Computed values

We ran HSE06 on r2SCAN geometries on a metal with a share of the trapped electrons at an O vacancy holding one H (charge -1; with two electrons trapped on metals) in Ga-Zn-O in the amorphous phase (Ga:Zn at. ratio 2:1) (remark: such values missed their lab check; a learned potential made the glass; some sites include a lasting rearrangement of the glass; most sites are probably less stable than at charge +1) and found that its average absolute value of e²qQ/h (C_Q) for ⁷¹Ga at 11 such sites occupied by gallium is 23.8 MHz, its minimum magnitude of C_Q(⁷¹Ga) over 11 such Ga sites is 12.2 MHz, its maximum magnitude of C_Q(⁷¹Ga) over 11 such Ga sites is 33.6 MHz and its SD (1σ) of absolute ⁷¹Ga C_Q values (11 Ga sites) is 6.8 MHz.
We ran r2SCAN on the nearest metal to an H on metal at interstitial H (charge -1) in a-In–Ga–Zn–O with cation ratio In:Ga:Zn = 1:3:6 (remark: such values missed their lab check; a learned potential made the glass; some sites include a lasting rearrangement of the glass; most sites probably have a lower form) and found that its maximum magnitude of C_Q(⁷¹Ga) over 7 such Ga sites is 23.5 MHz and its SD (1σ) of absolute ⁷¹Ga C_Q values (7 Ga sites) is 3.7 MHz.
When the nearest metal to an H on metal at an O vacancy holding one H (charge +1) in a-In–Ga–Zn–O with cation ratio In:Ga:Zn = 1:1:2 is calculated with r2SCAN (remark: such values missed their lab check; a learned potential made the glass; some sites include a lasting rearrangement of the glass), the maximum magnitude of C_Q(⁷¹Ga) over 5 such Ga sites is 18.2 MHz and the SD (1σ) of absolute ⁷¹Ga C_Q values (5 Ga sites) is 2.3 MHz.
We ran LAK on r2SCAN geometries on the nearest metal to an H on metal at an O vacancy holding one H (charge +1) in InGaZnO4 quenched into the amorphous state at 270 K ps⁻¹ (remark: such values missed their lab check; a learned potential made the glass; some sites include a lasting rearrangement of the glass) and found that its maximum magnitude of C_Q(⁷¹Ga) over 14 such Ga sites is 29.0 MHz, its SD (1σ) of absolute ⁷¹Ga C_Q values (14 Ga sites) is 7.6 MHz, its size of the quadrupole coupling C_Q of ⁷¹Ga (mean over the 9 sites where it's bonded to 3 O and 1 H) is 17.8 MHz and its size of the quadrupole coupling C_Q of ⁷¹Ga (mean over the 4 sites where it's bonded to 4 O and 1 H) is 13.9 MHz.